Calculated properties

| Formula | Space group | System | Theory | Work function [eV] |
|---|---|---|---|---|
| CaLa8Ir4 | I4/m | (100) surface | r2SCAN | 2.81 |
| PtRh₂ | Pnma, #62 | (012) surface plane | r2SCAN | 5.15 |
| Co2Al2Si | P-3m1 | (0001) surface, no spin | r2SCAN | 4.41 |
| YLa₂O₃ | P3̄m1, #164 | (101̄1) surface plane | r2SCAN+rVV10 | 2.67 |
| Zr2VRe3 | P63/mmc | (0001) surface | r2SCAN | 2.73 |
| GaSr₄Sb | Pmn2₁, #31 | (110) surface plane | r2SCAN+rVV10 | 2.65 |
| Ta2Se | P-3m1 | (0001) surface | vdW-DF-cx | 5.20 |
| Heusler ScPd2In | Fm-3m | (211) surface | r2SCAN | 3.84 |
| Ti₅N₂ | C2/c, #15 | (510) surface plane | r2SCAN | 4.12 |
| Ni₂LaP₂ | I4/mmm, #139 | (001) surface plane, no spin | PBEsol | 2.11 |
| Heusler TiCo₂Ge | - | (110) surface plane | r2SCAN | 4.38 |
| Zn₅Ca₂Si | Amm2, #38 | (010) surface plane | r2SCAN | 3.49 |